Simulation summary

We ran optB86b-vdW on the (001) surface of Mg8Bi (space group I4/mmm) (8.9 Å film) (remark: doubtful) and found that its density of states within about 0.2 eV of the Fermi energy is 0.519 states/eV per atom.